gaseous Fe(O2CH), name: (formato)iron by ωB97X-D3(BJ) (remark: a ground state's spin is unsure) -> Hirshfeld charge of the iron atom 0.32 e, Hirshfeld charge on the formato ligand -0.31 e, Hirshfeld spin population on the Fe atom 4.78, Hirshfeld spin population on the formato ligand 0.22
gaseous Fe(CO)3⁻, doublet, anion of: tricarbonyliron by ωB97X-D3(BJ) (remark: a ground state's spin is unsure) -> Hirshfeld charge of the iron atom -0.12 e, stockholder (Hirshfeld) charge on each carbon monoxide ligand -0.29 e, Hirshfeld spin population on the Fe atom 1.31, Hirshfeld spin density on each carbonyl ligand -0.11
gaseous Fe(C2H4)(CO)4⁻, doublet, in loosely held pieces, anion of: tetracarbonyl(ethylene)iron by ωB97X-D3(BJ) -> Hirshfeld charge of the iron atom -0.15 e, Hirshfeld spin population on the Fe atom 0.82
gaseous Fe(CO)2(NO), name: dicarbonyl(nitrosyl)iron by ωB97X-D3(BJ) -> Hirshfeld charge of the iron atom 0.17 e, stockholder (Hirshfeld) charge on each carbon monoxide ligand 0.01 e, Hirshfeld charge on the nitrosyl ligand -0.20 e, Hirshfeld spin population on the Fe atom 2.30, Hirshfeld spin density on each carbonyl ligand -0.04, Hirshfeld spin population on the nitrosyl ligand -1.22
gaseous Fe(CO)4⁺, doublet, cation of: tetracarbonyliron by ωB97X-D3(BJ) (remark: a ground state's spin is unsure) -> Hirshfeld charge of the iron atom 0.20 e, stockholder (Hirshfeld) charge on each carbon monoxide ligand 0.20 e, Hirshfeld spin population on the Fe atom 1.06, Hirshfeld spin density on each carbonyl ligand -0.02
gaseous FeF3⁻, quintet, anion of: iron trifluoride by ωB97X-D3(BJ) -> Hirshfeld charge of the iron atom 0.28 e, Hirshfeld (stockholder) charge of each F atom -0.43 e, Hirshfeld spin population on the Fe atom 3.65, Hirshfeld spin population on each F atom 0.12
gaseous Fe(CO)4, name: tetracarbonyliron by ωB97X-D3(BJ) (remark: a ground state's spin is unsure) -> Hirshfeld charge of the iron atom 0.01 e, lowest net charge of one carbonyl ligand from Hirshfeld population analysis -0.02 e, maximum Hirshfeld ligand charge q$_{max}$(CO) 0.02 e, Hirshfeld spin population on the Fe atom 1.68, minimum Hirshfeld spin population on a single CO ligand 0.01, highest CO ligand spin population (Hirshfeld) 0.14
gaseous Fe(CO)4(NCMe), name: (acetonitrile)tetracarbonyliron by ωB97X-D3(BJ) -> Hirshfeld charge of the iron atom -0.07 e, lowest net charge of one carbonyl ligand from Hirshfeld population analysis -0.05 e, maximum Hirshfeld ligand charge q$_{max}$(CO) 0.00 e, Hirshfeld charge on the acetonitrile ligand 0.23 e
gaseous FeBr(CO)3⁺, quintet, cation of: bromotricarbonyliron by ωB97X-D3(BJ) -> Hirshfeld charge of the iron atom 0.36 e, Hirshfeld charge of the bromine atom -0.09 e, lowest net charge of one carbonyl ligand from Hirshfeld population analysis 0.22 e, maximum Hirshfeld ligand charge q$_{max}$(CO) 0.25 e, Hirshfeld spin population on the Fe atom 3.51, Hirshfeld spin population on the Br atom 0.32
gaseous FeF3, name: iron trifluoride by ωB97X-D3(BJ) -> Hirshfeld charge of the iron atom 0.82 e, Hirshfeld (stockholder) charge of each F atom -0.27 e, Hirshfeld spin population on the Fe atom 4.23, Hirshfeld spin population on each F atom 0.26
gaseous FeCl(CO), name: carbonylchloroiron by ωB97X-D3(BJ) -> Hirshfeld charge of the iron atom 0.36 e, Hirshfeld charge of the chlorine atom -0.34 e, Hirshfeld fragment charge of CO -0.02 e, Hirshfeld spin population on the Fe atom 3.11, Hirshfeld spin population on the Cl atom 0.03, Hirshfeld spin population on the carbonyl ligand -0.14
gaseous Fe(CO)3(NH3), name: amminetricarbonyliron by ωB97X-D3(BJ) -> Hirshfeld charge of the iron atom 0.00 e, stockholder (Hirshfeld) charge on each carbon monoxide ligand -0.10 e, Hirshfeld fragment charge of the coordinated ammonia molecule 0.29 e, Hirshfeld spin population on the Fe atom 1.96, Hirshfeld spin density on each carbonyl ligand -0.01, net Hirshfeld spin of the NH3 fragment 0.06